SnCuYSe$_3$ (space group P2$_1$/m) | r2SCAN+rVV10 | ΔE(VB1–VB2): 0.08 eV
K₃TbGe₃O₁₀H₂ (space group Pnma) | r²SCAN | ΔE(VB1–VB2): 0.00 eV
C17H21N (space group P-1) | r2SCAN+rVV10 | ΔE(VB1–VB2): 0.28 eV
CuNa$_2$CsO$_2$ (space group I4/mmm) | r²SCAN | ΔE(VB1–VB2): 0.00 eV
NbAlO$_4$ (space group P2/c) | r²SCAN | ΔE(VB1–VB2): 0.00 eV
C$_{13}$H$_{10}$N$_2$O$_2$ (space group P$\bar{1}$) | r2SCAN+rVV10 | ΔE(VB1–VB2): 0.00 eV
Y$_2$BaO$_4$ (space group Fd$\bar{3}$m) | r²SCAN | ΔE(VB1–VB2): 0.00 eV
CeTeO$_5$ (space group C2/c) | r²SCAN | ΔE(VB1–VB2): 0.28 eV